Computed values

the aqueous oxidation of the Si-Sb bond of Si(OH)3-SbH2 (a cluster model of antimony-doped silicon) by H2O2 (1 M etchant, +3 explicit H2O, multi-step oxidation) was studied in ωB97M-V/C-PCM//B3LYP-D4 (remark: this method missed its lab check), where its Gibbs energy barrier at 25 °C (largest rise from the reactants or any minimum reached first) equals 97.8 kJ/mol and its log10 of the Eyring rate per bond in s⁻¹ (25 °C, 1 mol/L of etchant) equals -4.3.
Within ωB97M-V/C-PCM//B3LYP-D4, the aqueous cleavage of the Si-N bond of Si(NHSiH3)(NH2)2-NH2 (a cluster model of silicon nitride) by HF2⁻ with NH4⁺ (3 further explicit waters, etchant at 1 mol/L, its parts already together, an alternative to the lowest path found, associative path) (remark: this method missed its lab check; ωB97M-V's Si-N barriers are far below those from measured etch rates) is found to have a Gibbs energy barrier at 25 °C (largest rise from the reactants or any minimum reached first) of 40.3 kJ/mol.